DFT results

r²SCAN+rVV10 gives an Al atom (bonded to 3 Br, and to 3 Cu of the surface) of intact adsorbed AlBr3 on bare Cu(111) (coverage 1.14 per nm²) a minimum bond distance r_min(Al–Br) of 2.26 Å, a maximum Al–Br bond length of 2.55 Å, a minimum adsorbate–substrate bond length d(Al–Cu) of 2.45 Å, a distance from Al to the farthest surface Cu atom bonded to it of 2.61 Å and a height h above the top non-H atom of the adsorbate-free slab of 2.1 Å.